Simulation summary

crystal	space group	theory	elastic tensor component C11 [GPa]	elastic tensor component C12 [GPa]	elastic tensor component C13 [GPa]	elastic tensor component C33 [GPa]	elastic tensor component C44 [GPa]
Sc2CSe	P63/mmc	DFT-r2SCAN	238	68.3	60.6	256	89.3